DFT results

| Compound | System | Method | Remark | Electron affinity [eV] |
|---|---|---|---|---|
| GaAlSeS | freestanding sheet, parallel-stacked bilayer, Se on top of Se | HISS | doubtful | 3.23 |
| GaSe | freestanding sheet, bilayer, one layer rotated by 180°, Se directly above Se | HSEsol | - | 3.75 |
| LaFI2 | sheet | HSE12 | - | 3.23 |
| BSe | freestanding sheet, parallel-stacked bilayer, Se on top of Se | HISS | - | 2.66 |